DFT results

| Crystal | Space group | System | Functional | Result | experiment |
|---|---|---|---|---|---|
| PtO | P42/mmc | - | r²SCAN | ε_2 at 0.5 eV excluding the intraband (Drude) term 2.2; ε_2 at 0.75 eV excluding the intraband (Drude) term 0.98; ε_2 at 1 eV excluding the intraband (Drude) term 0.65; ε_2 at 1.25 eV excluding the intraband (Drude) term 2.4; ε_2 at 1.5 eV excluding the intraband (Drude) term 12; ε_2 at 2 eV excluding the intraband (Drude) term 2.9 | - |
| orthorhombic Li2NH | Pnma, #62 | - | r²SCAN | ΔE_hull 26 meV atom⁻¹; cohesive energy E_c 3.13 eV/atom; ρ 1.50 g/cm³ | Li2NH (phase not stated): density = 1.48 g/cm³ |
| Mg2Ni3Cu | R-3m | - | r²SCAN | cell volume per atom 13.1 Å³ per atom | - |
| rhombohedral Li8CeS6 | R-3, #148 | - | HSE | theoretical E_gap 2.58 eV | - |
| orthorhombic Mg5Ni6Ge | Immm, #71 | - | r²SCAN | average partial charge on magnesium by Bader partitioning 1.56 e; average partial charge on nickel by Bader partitioning -1.27 e; average partial charge on germanium by Bader partitioning -0.22 e | - |
| triclinic C10H18O10Sr | P-1, #2 | - | HSE | theoretical direct band gap 6.53 eV; theoretical fundamental gap including spin–orbit effects 6.45 eV | - |
| monoclinic Ba6Pt3Sb | P21/m, #11 | 121Sb Mössbauer effect | r²SCAN | isomer shift at Sb nuclei (InSb standard) 0.95 mm/s; Sb quadrupole coupling constant 2.51 mm/s; zz component of the Sb electric-field-gradient tensor in its principal axis system -5.72 ×10²¹ V/m²; η of the EFG at Sb 0.45 | - |
| monoclinic K2UTe2Se | C2/m, #12 | - | r²SCAN+rVV10 | electronic density of states at the Fermi level N(E_F) 0.17 per eV per atom | - |
| K2CdUTe4 | P2/m | - | r²SCAN+rVV10 | magnetic moment per atom 0.25 μB per atom | - |
| orthorhombic YSc2Ru | Immm, #71 | - | r²SCAN | optical reflectivity R at 450 nm 48 %; optical reflectivity R at 550 nm 48 %; optical reflectivity R at 633 nm 46 %; optical reflectivity R at 650 nm 47 % | - |
| orthorhombic MgAu3Sn | Pmmn, #59 | - | r²SCAN | real part of the relative permittivity at 633 nm -23; dielectric loss factor ε″ at 633 nm wavelength 17 | - |
| monoclinic Ca3BiP | P2/m, #10 | - | r²SCAN+rVV10 | optical reflectivity R at 450 nm 39 %; optical reflectivity R at 550 nm 37 %; optical reflectivity R at 633 nm 36 %; optical reflectivity R at 650 nm 36 % | - |
| orthorhombic NiCuAuZn | Pmmm, #47 | - | r²SCAN | zz component of the Ni electric-field-gradient tensor in its principal axis system -2.41 ×10²¹ V/m²; η of the EFG at Ni 0.76; size of the Ni NMR quadrupolar coupling C_Q 9.44 MHz; position of the highest-frequency peak in the nickel NQR spectrum 5.15 MHz; zz component of the Cu electric-field-gradient tensor in its principal axis system -2.52 ×10²¹ V/m²; η of the EFG at Cu 0.05 | - |
| tetragonal VW2Ir9 | P4/mmm, #123 | - | r²SCAN | total DOS at the Fermi energy calculated with SOC 0.54 per eV per atom; binding energy per atom relative to free atoms (SOC included) 6.82 eV/atom | - |
| rhombohedral La3Y3ScSe8 | R-3m, #166 | - | r²SCAN+rVV10 | formation energy per atom -2.16 eV/atom | - |
| tetragonal ZrTiPt6 | P4/mmm, #123 | - | r²SCAN | ε_2 at 0.5 eV excluding the intraband (Drude) term 17; ε_2 at 0.75 eV excluding the intraband (Drude) term 17; ε_2 at 1 eV excluding the intraband (Drude) term 26; ε_2 at 1.25 eV excluding the intraband (Drude) term 32; ε_2 at 1.5 eV excluding the intraband (Drude) term 29; ε_2 at 2 eV excluding the intraband (Drude) term 38 | - |